Simulation summary

SrInAlTe₄ (space group P4/nbm) by PET-MAD-S 1.6 (machine-learned potential) → single-crystal elastic constant C44 14.55 GPa, ν_VRH 0.256, polycrystalline longitudinal sound velocity 3.003 km/s, transverse wave speed cT in a polycrystalline solid 1.719 km/s, Debye temperature from elastic constants 173.0 K